Calculated properties

A surface Ru atom (bonded to 9 Ru, and to 2 C and Mo of the adsorbate; 0.2 Å above the adsorbate-free surface's top heavy atom; one of 2 alike) beside intact adsorbed Mo(C6H6)2 on pristine Ru(0001) (adsorbed at an areal density of 0.99/nm²) was studied in RPBE ΔSCF on r2SCAN+rVV10 geometries (remark: its lab check passed, but had no case like this; partly dissociated, with a bond stretched by over 18%; at best metastable, as a reacted form is lower), where its core-level Ru 3d5/2 binding energy (from the Fermi level, calibrated to one measured line) equals 279.87 eV and its core-level Ru 3d5/2 binding-energy shift (relative to the substrate's own line) equals -0.13 eV.